Simulation summary

crystal; space group; method; formation energy [eV per atom]
Li2Ba2PAs; Pmm2; PET-MAD-S 1.6 (machine-learned potential); -1.1